Within r2SCAN, neutral F$_{i}$ in Al$_{4}$N$_{3}$P in Pm, no. 6 (32-atom simulation cell) (remark: doubtful) is found to have a M$_{tot}$ per cell of 0.333 Bohr magnetons and a maximum local spin moment of 0.062 Bohr magnetons.

A neutral Sb vacancy (site 2 of 2) in Cs4Sb2O5 in Cm (44-atom cell) was studied in PBEsol, where its M$_{tot}$ per cell equals 1.047 Bohr magnetons and its maximum local spin moment equals 0.829 Bohr magnetons.